TaVO₅ (space group P2₁/m), under biaxial strain of +2% in the (100) plane; GGA-PBE; total energy per atom referenced to zero strain 12.16 meV atom⁻¹; average in-plane normal stress (+ tensile, − compressive) 7.507 GPa
anti-NiAs-type niobium mononitride, +1% (0001) biaxial strain, out-of-plane dimension fixed; PET-OMat-S (machine-learned potential); total energy per atom referenced to zero strain 5.133 meV atom⁻¹; average in-plane normal stress (+ tensile, − compressive) 7.361 GPa
TiAuCu₂ (space group P4/mmm); GGA-PBEsol; formation energy per atom -0.11 eV atom⁻¹
hcp platinum; LDA; N(E) within ~0.2 eV of EF 1.866 states/eV per atom
Cs2PbF6 (space group Fm-3m); GGA-PBE; effective mass of electrons 1.21 mₑ
Li6CSe (space group P-6m2), at 3 GPa; r²SCAN; cell length a 3.979 angstrom; unit-cell parameter c 7.143 angstrom; density 2.248 g/cm^3; mean nearest-neighbour distance 2.142 angstrom; shortest C–neighbor distance in the first coordination shell 2.039 angstrom; longest C–neighbour distance in the first coordination sphere 2.039 angstrom
TaCu (space group P4/nmm); EAM (force field) (remark: doubtful: it relaxed to a cell whose proportions differ from the given one's by over 8%); atomic volume 15.1 A^3/atom
NbZrN2 (space group P-6m2); LDA; N(E) within ~0.2 eV of EF 0.377 states/eV per atom